Compound; Space group; experiment; Method; Remark; Top optical phonon [cm⁻¹]
potassium tetrabromopalladate(II) (K₂PdBr₄); P4/mmm; highest zone-centre phonon 260 cm⁻¹ (vibrational spectroscopy); PBEsol; without LO-TO splitting; 258